Calculated properties

Q: What does HSE06 give for La2MgPdO6 in P21/c?
A: The calculated minimum direct band gap is 3.52 eV, the calculated Eg^SOC is 3.48 eV, the volumetric mass density is 6.84 g cm⁻³ and the energy above the convex hull of competing phases is -32 meV atom⁻¹.